## α-cristobalite SiO2(101) with 4.9 single silanols per nm², band of the O-H stretch of weakly hydrogen-bonded OH bonded to Si (the higher in wavenumber of 2 such; 2 modes per cell) at the reacting site before the step O-H* + Si(nPr)Cl3 → O-Si(nPr)Cl2* + HCl, 1.6 nm² cell
r²SCAN+rVV10 results
remark: not checked against measurements
infrared intensity (per cell, field normal to the surface): 8.9 km/mol